r2SCAN+U predicts that cubic molybdenum trifluoride (MoF3) (space group #221) has an average molybdenum spin moment with its induced spin polarisation included of 3 μB.
r²SCAN predicts that TaVIr2 (space group P4/mmm) (remark: With all its spins parallel, the crystal lies 10 meV per spin above this order in r2SCAN, which is far more than in the model. So its spins don't follow the model, and none of these values can be relied on) has an average vanadium spin moment with its induced spin polarisation included of 0.87 μB.
r2SCAN+U gives orthorhombic CaIn2CrF6 (space group #59) an average chromium spin moment with its induced spin polarisation included of 4 μB.
r²SCAN gives rhombohedral MgRh2IrO6 (space group #146) an average iridium spin moment with its induced spin polarisation included of 1 μB.